{"compound": "TiTaN", "space_group": "P4/nmm", "method": "r2SCAN+rVV10", "formation energy [eV per atom]": -1.31}
{"compound": "As4Se4", "space_group": "P21/c", "method": "HSE06 with spin-orbit coupling where it matters, at 300 K", "density-of-states mass of the holes in HSE06 [mₑ]": 1.67}
{"compound": "half-Heusler MnNiSb (110) surface", "space_group": "F-43m, no. 216", "method": "r2SCAN", "adsorption energy of S by r2SCAN [eV]": -1.74}
{"compound": "BaTi(AsO₄)₂", "space_group": "C2/m, no. 12", "method": "r2SCAN+rVV10", "density [g/cm³]": 4.43, "energy above competing phases [meV/atom]": -3, "cohesive energy [eV/atom]": 5.34}
{"compound": "ordered CdSe₀.₂S₀.₈", "space_group": "I-4m2, no. 119", "method": "r2SCAN+rVV10", "density [g/cm³]": 4.98, "energy above competing phases [meV/atom]": 5, "cohesive energy [eV/atom]": 2.93}
{"compound": "HfZr₂N₂", "space_group": "P-3m1, no. 164", "method": "r2SCAN+rVV10", "density [g/cm³]": 9.11, "energy above competing phases [meV/atom]": 71, "cohesive energy [eV/atom]": 7.26, "states at Fermi level [per eV per atom]": 0.46}
{"compound": "SrCaMgTeO₆", "space_group": "Pc, no. 7", "method": "r2SCAN", "density [g/cm³]": 5.15, "energy above competing phases [meV/atom]": 14, "cohesive energy [eV/atom]": 5.03}
{"compound": "HfTa₁₁Si₂₄ (021) surface", "space_group": "C2, no. 5", "method": "r2SCAN", "surface energy [J/m²]": 2.27}